tetragonal Hf2Si [I4/mcm] was studied in r2SCAN + spin-orbit coupling + Boltzmann transport (remark: the same calculation in r2SCAN missed its lab check), where its electrical resistivity due to phonon scattering at 295 K, current along a equals 34.1 μΩ cm, its electrical resistivity due to phonon scattering at 295 K, current along c equals 14.3 μΩ cm and its direction-averaged phonon-limited resistivity at 295 K equals 23.3 μΩ cm.
fcc Ba was studied in PBEsol + Boltzmann transport with electron-phonon scattering (remark: the lattice has imaginary phonons at 295 K in one or more functionals), where its intrinsic (phonon-limited) resistivity ρ at 295 K equals 49.8 μΩ cm and its EMFP at 295 K (ρλ product / phonon-limited resistivity) equals 4.03 nm.
Within r2SCAN + Boltzmann transport with electron-phonon scattering, ZrCo2Si2 [I4/mmm] (remark: this method missed its lab check) is found to have an electrical resistivity due to phonon scattering at 295 K, current along a of 17.4 μΩ cm, an electrical resistivity due to phonon scattering at 295 K, current along c of 7.42 μΩ cm, a phonon-limited ρ (295 K, from direction-averaged σ) of 12.0 μΩ cm and an EMFP at 295 K (ρλ product / phonon-limited resistivity) of 10.3 nm.
cubic Li2AuSn [F-43m] was studied in RPBE + Boltzmann transport with electron-phonon scattering (remark: the same calculation in r2SCAN missed its lab check), where its intrinsic (phonon-limited) resistivity ρ at 295 K equals 13.1 μΩ cm and its EMFP at 295 K (ρλ product / phonon-limited resistivity) equals 9.50 nm.
anti-CdI2-type Ti2O [P-3m1] was studied in PBEsol + Boltzmann transport with electron-phonon scattering (remark: the same calculation in r2SCAN missed its lab check), where its electrical resistivity due to phonon scattering at 295 K, current along a equals 32.7 μΩ cm, its electrical resistivity due to phonon scattering at 295 K, current along c equals 13.8 μΩ cm, its phonon-limited ρ (295 K, from direction-averaged σ) equals 22.5 μΩ cm and its EMFP at 295 K (ρλ product / phonon-limited resistivity) equals 6.93 nm.
Within r2SCAN + Boltzmann transport with electron-phonon scattering, η2-CuAl [C2/m] (axes b < c < a) (remark: this method missed its lab check) is found to have a phonon-limited ρ (295 K, from direction-averaged σ) of 4.69 μΩ cm and an EMFP at 295 K (ρλ product / phonon-limited resistivity) of 26.1 nm.
L12 Al3Lu was studied in r2SCAN + spin-orbit coupling + Boltzmann transport (remark: the same calculation in r2SCAN missed its lab check), where its intrinsic (phonon-limited) resistivity ρ at 295 K equals 6.94 μΩ cm, its intrinsic (phonon-limited) resistivity ρ at 373 K equals 9.12 μΩ cm and its intrinsic (phonon-limited) resistivity ρ at 673 K equals 17.3 μΩ cm.
Within PBEsol + Boltzmann transport with electron-phonon scattering, cubic Li2AuGe [F-43m] (remark: the same calculation in r2SCAN missed its lab check) is found to have an intrinsic (phonon-limited) resistivity ρ at 295 K of 11.9 μΩ cm and an EMFP at 295 K (ρλ product / phonon-limited resistivity) of 9.16 nm.
Ru was studied in r2SCAN + spin-orbit coupling + Boltzmann transport, where its electrical resistivity due to phonon scattering at 295 K, current along a equals 7.20 μΩ cm, its electrical resistivity due to phonon scattering at 295 K, current along c equals 5.51 μΩ cm and its direction-averaged phonon-limited resistivity at 295 K equals 6.53 μΩ cm.
Within RPBE + Boltzmann transport, tetragonal WSi2 [I4/mmm] (remark: the same calculation in r2SCAN missed its lab check) is found to have an electrical resistivity due to phonon scattering at 295 K, current along a of 14.4 μΩ cm, an electrical resistivity due to phonon scattering at 295 K, current along c of 9.47 μΩ cm and a direction-averaged phonon-limited resistivity at 295 K of 12.3 μΩ cm.
Within PBEsol + Boltzmann transport with electron-phonon scattering, InTaS2 [P-6m2] (remark: the same calculation in r2SCAN missed its lab check) is found to have an electrical resistivity due to phonon scattering at 295 K, current along a of 36.7 μΩ cm, an electrical resistivity due to phonon scattering at 295 K, current along c of 41.2 μΩ cm, a phonon-limited ρ (295 K, from direction-averaged σ) of 38.1 μΩ cm and an EMFP at 295 K (ρλ product / phonon-limited resistivity) of 6.47 nm.
rock-salt HfC [Fm-3m] was studied in PBEsol + Boltzmann transport with electron-phonon scattering (remark: the same calculation in r2SCAN missed its lab check), where its intrinsic (phonon-limited) resistivity ρ at 295 K equals 13.1 μΩ cm and its EMFP at 295 K (ρλ product / phonon-limited resistivity) equals 20.6 nm.
Within r2SCAN + Boltzmann transport, Y2Rh3Ge [R-3m] (remark: this method missed its lab check) is found to have an electrical resistivity due to phonon scattering at 295 K, current along a of 40.1 μΩ cm, an electrical resistivity due to phonon scattering at 295 K, current along c of 16.2 μΩ cm and a direction-averaged phonon-limited resistivity at 295 K of 26.9 μΩ cm.
Within RPBE + Boltzmann transport with electron-phonon scattering, Heusler Cu2HfAl (remark: the same calculation in r2SCAN missed its lab check) is found to have an intrinsic (phonon-limited) resistivity ρ at 295 K of 13.5 μΩ cm and an EMFP at 295 K (ρλ product / phonon-limited resistivity) of 8.96 nm.
Heusler LiIrGa2 was studied in PBEsol + Boltzmann transport (remark: the same calculation in r2SCAN missed its lab check), where its intrinsic (phonon-limited) resistivity ρ at 295 K equals 16.7 μΩ cm, its intrinsic (phonon-limited) resistivity ρ at 373 K equals 21.3 μΩ cm and its intrinsic (phonon-limited) resistivity ρ at 673 K equals 38.8 μΩ cm.
Within r2SCAN + Boltzmann transport, L12 ScRh3 (remark: this method missed its lab check) is found to have an intrinsic (phonon-limited) resistivity ρ at 295 K of 14.1 μΩ cm, an intrinsic (phonon-limited) resistivity ρ at 373 K of 17.8 μΩ cm and an intrinsic (phonon-limited) resistivity ρ at 673 K of 31.5 μΩ cm.
Within r2SCAN + Boltzmann transport with electron-phonon scattering, rhombohedral Sr2N [R-3m] (remark: this method missed its lab check; without dispersion, so weakly bound layers or chains may lie too far apart) is found to have an electrical resistivity due to phonon scattering at 295 K, current along a of 5.69 μΩ cm, an electrical resistivity due to phonon scattering at 295 K, current along c of 93.7 μΩ cm, a phonon-limited ρ (295 K, from direction-averaged σ) of 8.29 μΩ cm and an EMFP at 295 K (ρλ product / phonon-limited resistivity) of 40.4 nm.
NiAs-type IrSn was studied in r2SCAN + Boltzmann transport (remark: this method missed its lab check), where its electrical resistivity due to phonon scattering at 295 K, current along a equals 7.83 μΩ cm, its electrical resistivity due to phonon scattering at 295 K, current along c equals 17.2 μΩ cm and its direction-averaged phonon-limited resistivity at 295 K equals 9.56 μΩ cm.
Within PBEsol + Boltzmann transport, CsCl-type OsAl (remark: the same calculation in r2SCAN missed its lab check) is found to have an intrinsic (phonon-limited) resistivity ρ at 295 K of 6.17 μΩ cm, an intrinsic (phonon-limited) resistivity ρ at 373 K of 7.94 μΩ cm and an intrinsic (phonon-limited) resistivity ρ at 673 K of 14.6 μΩ cm.
orthorhombic MgAlSi [Pnma] was studied in r2SCAN + Boltzmann transport (remark: this method missed its lab check), where its electrical resistivity due to phonon scattering at 295 K, current along a equals 35.4 μΩ cm, its b-axis phonon-limited resistivity at 295 K equals 8.09 μΩ cm, its electrical resistivity due to phonon scattering at 295 K, current along c equals 10.6 μΩ cm and its direction-averaged phonon-limited resistivity at 295 K equals 12.2 μΩ cm.
Within r2SCAN + Boltzmann transport with electron-phonon scattering, hexagonal ScAuGe [P63mc] (remark: this method missed its lab check; its Fermi surface is small, so slight doping could change this greatly) is found to have an electrical resistivity due to phonon scattering at 295 K, current along a of 31.1 μΩ cm, an electrical resistivity due to phonon scattering at 295 K, current along c of 110 μΩ cm, a phonon-limited ρ (295 K, from direction-averaged σ) of 40.9 μΩ cm and an EMFP at 295 K (ρλ product / phonon-limited resistivity) of 36.1 nm.
Within r2SCAN + spin-orbit coupling + Boltzmann transport, hexagonal Os [P63/mmc] is found to have an electrical resistivity due to phonon scattering at 295 K, current along a of 9.56 μΩ cm, an electrical resistivity due to phonon scattering at 295 K, current along c of 6.27 μΩ cm and a direction-averaged phonon-limited resistivity at 295 K of 8.14 μΩ cm.
cubic RhBe [Pm-3m] was studied in PBEsol + Boltzmann transport (remark: the same calculation in r2SCAN missed its lab check), where its intrinsic (phonon-limited) resistivity ρ at 295 K equals 5.94 μΩ cm, its intrinsic (phonon-limited) resistivity ρ at 373 K equals 7.72 μΩ cm and its intrinsic (phonon-limited) resistivity ρ at 673 K equals 13.8 μΩ cm.
L12 TaRh3 [Pm-3m] was studied in PBEsol + Boltzmann transport with electron-phonon scattering (remark: the same calculation in r2SCAN missed its lab check), where its intrinsic (phonon-limited) resistivity ρ at 295 K equals 7.94 μΩ cm and its EMFP at 295 K (ρλ product / phonon-limited resistivity) equals 12.2 nm.
Within r2SCAN + Boltzmann transport with electron-phonon scattering, C15 HfNi2 (remark: this method missed its lab check) is found to have an intrinsic (phonon-limited) resistivity ρ at 295 K of 57.1 μΩ cm and an EMFP at 295 K (ρλ product / phonon-limited resistivity) of 2.73 nm.
1T-PdTe2 was studied in RPBE + Boltzmann transport with electron-phonon scattering (remark: the same calculation in r2SCAN missed its lab check; without dispersion, so weakly bound layers or chains may lie too far apart), where its electrical resistivity due to phonon scattering at 295 K, current along a equals 24.4 μΩ cm, its electrical resistivity due to phonon scattering at 295 K, current along c equals 29.7 μΩ cm, its phonon-limited ρ (295 K, from direction-averaged σ) equals 26.0 μΩ cm and its EMFP at 295 K (ρλ product / phonon-limited resistivity) equals 5.69 nm.
Within RPBE + Boltzmann transport with electron-phonon scattering, Rh2P [Fm-3m] (remark: the same calculation in r2SCAN missed its lab check) is found to have an intrinsic (phonon-limited) resistivity ρ at 295 K of 4.40 μΩ cm and an EMFP at 295 K (ρλ product / phonon-limited resistivity) of 22.4 nm.
Within RPBE + Boltzmann transport, MoNi3 [Pmmn] (with the a axis shorter than b) (remark: the same calculation in r2SCAN missed its lab check) is found to have an electrical resistivity due to phonon scattering at 295 K, current along a of 52.0 μΩ cm, a b-axis phonon-limited resistivity at 295 K of 10.8 μΩ cm, an electrical resistivity due to phonon scattering at 295 K, current along c of 66.5 μΩ cm and a direction-averaged phonon-limited resistivity at 295 K of 23.7 μΩ cm.
L10 PdZn [P4/mmm] was studied in r2SCAN + Boltzmann transport (remark: this method missed its lab check), where its electrical resistivity due to phonon scattering at 295 K, current along a equals 4.92 μΩ cm, its electrical resistivity due to phonon scattering at 295 K, current along c equals 2.62 μΩ cm and its direction-averaged phonon-limited resistivity at 295 K equals 3.81 μΩ cm.
Within RPBE + Boltzmann transport with electron-phonon scattering, D022 Al3Nb (remark: the same calculation in r2SCAN missed its lab check) is found to have an electrical resistivity due to phonon scattering at 295 K, current along a of 27.6 μΩ cm, an electrical resistivity due to phonon scattering at 295 K, current along c of 22.5 μΩ cm, a phonon-limited ρ (295 K, from direction-averaged σ) of 25.7 μΩ cm and an EMFP at 295 K (ρλ product / phonon-limited resistivity) of 28.7 nm.
B32 LiCd was studied in PBEsol + Boltzmann transport with electron-phonon scattering (remark: the same calculation in r2SCAN missed its lab check), where its intrinsic (phonon-limited) resistivity ρ at 295 K equals 7.82 μΩ cm and its EMFP at 295 K (ρλ product / phonon-limited resistivity) equals 12.7 nm.
WC-type TaN was studied in r2SCAN + Boltzmann transport (remark: this method missed its lab check), where its electrical resistivity due to phonon scattering at 295 K, current along a equals 27.4 μΩ cm, its electrical resistivity due to phonon scattering at 295 K, current along c equals 44.6 μΩ cm and its direction-averaged phonon-limited resistivity at 295 K equals 31.5 μΩ cm.